Crystal	Symmetry	Case	Functional	Remark	Calculated band gap [eV]
Cs₃K₃Bi₂	P3m1	lattice parameters set to Cs₃Rb₃Bi₂ values	HSE	-	0.32
ScGeBiTe4	-	sheet, +0.75% biaxial strain in its plane	GGA-PBEsol	-	0.87
C₂H₈MgN₂O₄Te₂	P2₁/c	under 8 GPa	r2SCAN+rVV10	-	2.35
ZrAu₅Ag₂	I4/mmm	-	GGA-PBEsol	-	0.00
LaAlTeSe	Pm	-2.25% strain applied along the [010] axis	Hartree-Fock	-	5.25
cesium manganese bromide	P6₃/mmc	(0001) plane strained biaxially by +1%	HISS	not the ground state	4.44
NaGeP	P63mc	-	GW (G0W0 from HSE06)	-	1.47
RbNiO6I	P312	-	HSE	-	3.23
CdSnSeTe	Amm2	-	HISS	-	0.00
BeCd₆Se₇	R3	-	DD-r2SCANH	-	1.95
Mg2VTaN4	P2/m	-	HSE	-	0.00
CdHgZnS₃	P3m1	-	GW (G0W0 from LDA)	-	1.17